Crystal; Space group; Case; Theory; Theoretical band gap [eV]
Al3PtZr2; #156; lattice fixed to that of Ti2PtAl3; BLYP; 0.00